DFT results

r2SCAN run on trigonal Ga4TeSe2S (P3m1, #156), point defect V_{Se}[0] (site 1 of 2), relative to the pure elements, supercell of 32 atoms (remark: doubtful: it includes the strain energy of another functional's geometry) finished: formation energy E_f = 3.3 eV
PET-OMat-S (machine-learned potential) run on cubic Laves phase ScCo2, point defect V_{Co}[0], Co-rich case, periodic cell with 24 atoms finished: formation energy E_f = 2.0 eV
PET-OMat-S (machine-learned potential) run on tetragonal WGeSi (I4mm, #107), point defect V_{W}[0], relative to the pure elements, supercell of 27 atoms finished: formation energy E_f = 2.4 eV
PBE run on cubic STO, point defect Sr_{Ti}[0], relative to the pure elements, supercell of 35 atoms finished: formation energy E_f = 9.0 eV
PBE+D3 run on trigonal Cd3Zn3S5Se (P3m1, #156), point defect V_{Cd}[0] (site 2 of 3), relative to the pure elements, supercell of 36 atoms (remark: doubtful: it includes the strain energy of another functional's geometry) finished: formation energy E_f = 3.6 eV
PBE+D3(BJ) run on trigonal MoReS3Te (P3m1, #156), point defect Re_{i}[0], relative to the pure elements, supercell of 24 atoms finished: formation energy E_f = 2.9 eV
optB88-vdW run on rhombohedral Hf2Zr2CN3 (R-3m, #166), point defect V_{C}[0], relative to the pure elements, supercell of 32 atoms (remark: doubtful: it includes the strain energy of another functional's geometry) finished: formation energy E_f = 2.6 eV
SevenNet-0 (machine-learned potential) run on orthorhombic BTO, point defect V_{O}[0] (next to 2 Ti), relative to the pure elements, supercell of 30 atoms finished: formation energy E_f = 5.5 eV
PET-OMat-S (machine-learned potential) run on trigonal ordered ZnS0.75Se0.25 (P3m1, #156), point defect V_{Zn}[0] (site 1 of 4), relative to the pure elements, supercell of 32 atoms finished: formation energy E_f = 3.7 eV
PBE run on WMoSTe3 (P3m1), neutral Te vacancy (site 3 of 3), 24-atom cell, from the pure elements (remark: doubtful: it includes the strain energy of another functional's geometry) finished: formation energy E_f = 2.1 eV
PBE run on hexagonal TiMo3N4 (P-6m2, #187), point defect V_{Mo}[0] (site 1 of 2), +1.5% biaxial (0001) strain, 32-atom supercell, elemental reference states finished: formation energy E_f = 2.1 eV
PET-MAD-S 1.6 (machine-learned potential) run on AuInGa (F-43m), neutral Ga-on-Au antisite, 24-atom cell, from the pure elements finished: formation energy E_f = 0.8 eV
SevenNet-0 (machine-learned potential) run on triclinic Si6C5Ge (P1, #1), point defect V_{C}[0] (site 1 of 5), relative to the pure elements, supercell of 24 atoms finished: formation energy E_f = 1.6 eV
revPBE+D3(BJ) run on cubic indium germanate (In2Ge2O7) (Fd-3m, #227), point defect Cu_{i}[0], relative to the pure elements, supercell of 44 atoms (remark: doubtful: it includes the strain energy of another functional's geometry) finished: formation energy E_f = 4.7 eV
PET-OMat-S (machine-learned potential) run on TaAsBr, point defect V_{Ta}[0] in a sheet, relative to the pure elements, supercell of 36 atoms finished: formation energy E_f = 1.4 eV
PBE+D3(BJ) run on Cs3BrI2 (Cmmm), neutral I vacancy, 24-atom cell, from the pure elements (remark: doubtful: it includes the strain energy of another functional's geometry) finished: formation energy E_f = 4.5 eV
r2SCAN run on Ti2PtNiSi2 (Pmc21), neutral Ti vacancy (next to 4 Ni, 2 Pt, 5 Si and 4 Ti), 24-atom cell, from the pure elements (remark: doubtful: it includes the strain energy of another functional's geometry) finished: formation energy E_f = 3.4 eV
SevenNet-0 (machine-learned potential) run on monoclinic Mg2AlInP2O10 (P2_1, #4), point defect V_{O}[0] (site 7 of 10), relative to the pure elements, supercell of 32 atoms finished: formation energy E_f = 4.1 eV
SevenNet-0 (machine-learned potential) run on tetragonal HfZr2TiO8 (P-42m, #111), point defect Ti_{i}[0], relative to the pure elements, supercell of 24 atoms finished: formation energy E_f = 1.9 eV
r²SCAN+D3(BJ) run on tetragonal zinc fluoride, point defect F_{i}[0], F-rich case, periodic cell with 24 atoms (remark: doubtful: it includes the strain energy of another functional's geometry) finished: formation energy E_f = 1.1 eV
r2SCAN run on orthorhombic SnSi2Ge3 (Imm2, #44), point defect V_{Ge}[0] (next to 2 Ge and 2 Si), relative to the pure elements, supercell of 30 atoms (remark: doubtful: it includes the strain energy of another functional's geometry) finished: formation energy E_f = 3.5 eV
WC run on PdAuAg6 (P4/mmm), neutral Ag-on-Au antisite, 32-atom cell, from the pure elements (remark: doubtful: it includes the strain energy of another functional's geometry) finished: formation energy E_f = 0.2 eV
MACE-MPA-0+D3(BJ) (machine-learned potential) run on hexagonal ordered W0.5Mo0.5S2 (P-6m2, #187), point defect W_{Mo}[0], relative to the pure elements, supercell of 24 atoms finished: formation energy E_f = 0.1 eV
PBEsol run on orthorhombic Ge2Si (F222, #22), point defect V_{Ge}[0] (next to 4 Si), biaxially strained by -1% in the (110) plane ({100} in cubic notation), cell of 30 atoms, silicon-rich conditions finished: formation energy E_f = 3.1 eV